DFT results

When Nb6Mn7 (space group R-3m) is calculated with DFT-r2SCAN (remark: without LO-TO splitting), the highest phonon wavenumber at q = 0 (without LO–TO splitting) is 300 1/cm.
When a neutral Cu antisite on the Al site (site 2 of 3) in IrNiCu2Al4 (space group Cmm2) (32-atom supercell, elemental reference states) is calculated with MS-PBEl (remark: doubtful: it includes the strain energy of another functional's geometry), the ΔEf is 0.33 eV.
We ran DFT-PBEsol on the (100) surface plane of plutonium(III) oxyfluoride (space group P4/nmm) (9.8 Å slab) and found that its maximum atom-resolved spin moment is 4.278 Bohr magnetons.
We ran DFT-HSE06 on the (100) surface plane of TaCo4Ga3 (space group I4/mmm) (4.1 Å slab) (remark: doubtful) and found that its E_vac − EF is 4.33 eV.